DFT-r2SCAN run on W12TaMo (space group P-1) finished: mean Ta–neighbor distance (8 nearest neighbors) = 2.765 angstrom
PBE+D3(BJ) run on TaNbPt2SSe7 (space group Pm) finished: mean Ta–neighbor distance (8 nearest neighbors) = 2.709 angstrom, mean Nb–neighbor distance (8 nearest neighbors) = 2.684 angstrom
DFT-PBE run on Ta2NbW3 (space group Pm) finished: mean Ta–neighbor distance (8 nearest neighbors) = 2.821 angstrom
DFT-r2SCAN run on Nb2WTaMo (space group Amm2, no. 38) finished: mean Ta–neighbor distance (8 nearest neighbors) = 2.808 angstrom